1. monoclinic zirconium oxide, tin dopant on a zirconium site (SnZr): DFT-HSE06 Sn–O nearest-neighbour bond length for charge 0 2.04 Å, displacement of Sn from the lattice site in charge state 0 0.06 Å, Sn–O nearest-neighbour bond length for charge -2 2.15 Å, displacement of Sn from the lattice site in charge state -2 0.13 Å